{"compound": "RuB2", "space_group": "Pmmn", "system": "(110) surface, 4.9 Å film", "method": "GGA-PBEsol", "work function [eV]": 5.36}
{"compound": "ditantalum nitride(11-20) surface", "space_group": "#162", "system": "5.3 Å film", "method": "GGA-PBEsol", "work function [eV]": 3.94}
{"compound": "Pd5Sc4Y(110) surface", "space_group": "#123", "system": "9.4 Å film", "method": "GGA-PBEsol", "work function [eV]": 3.47}
{"compound": "Ir8V(100) surface", "space_group": "#139", "system": "8.1 Å film", "method": "HSE06", "work function [eV]": 4.61}
{"compound": "Au3Yb(001) surface", "space_group": "#59", "system": "5.2 Å film", "method": "GGA-PBEsol", "remark": "doubtful: the cells may differ in a second way, such as a distortion that only some of them made, so their differences needn't come from the stated change", "work function [eV]": 4.61}
{"compound": "NbZrHf2S8", "space_group": "#6", "system": "sheet, 2 layers", "method": "rVV10", "work function [eV]": 5.60}
{"compound": "Fe5Al4Si", "space_group": "P4/mmm", "system": "(101) surface, 11.0 Å film", "method": "rMS-RPBEl", "work function [eV]": 3.95}
{"compound": "Sn2InPd2Au(10-10) surface", "space_group": "#164", "system": "7.9 Å film", "method": "GGA-PBEsol", "work function [eV]": 4.52}
{"compound": "Sn3PdBa", "system": "(100) film, about 10 Å thick, with Au for the outermost Pd", "method": "HSE06", "work function [eV]": 3.70}
{"compound": "PtRh(101) surface", "space_group": "#129", "system": "10.2 Å film", "method": "r2SCAN+SOC", "work function [eV]": 5.19}
{"compound": "Cu4As(110) surface", "space_group": "#87", "system": "4.1 Å film", "method": "r²SCAN", "work function [eV]": 4.28}
{"compound": "Ni2Pt4Fe3(100) surface", "space_group": "#12", "system": "7.8 Å film", "method": "AM05", "work function [eV]": 4.26}